Computed values

Compound & Symmetry & Case & experimental value & Functional & Remark & Result \\
\hline
AlN(001) surface & Fm-3m & 8.1 Å thick film & AlN (wurtzite, P63mc): electron affinity 1.9 eV (298 K) & PBE & - & E_vac − E_CBM 1.6 eV \\
ordered In0.5Ga0.5P0.5As0.5(11-20) surface & R3m & 8.1 Å thick film & - & r2SCAN & - & calculated energy band gap 1.5 eV \\
zinc-blende AlP(110) surface & F-43m & 7.7 Å thick film & bulk AlP (zinc blende, F-43m): band gap 2.43 eV (298 K) & HSE06@PBE & - & calculated energy band gap 2.1 eV \\
Sb4Se3Te3 & Cm & sheet, 2 layers & - & r2SCAN+rVV10 & doubtful & E_vac − E_CBM 4.3 eV \\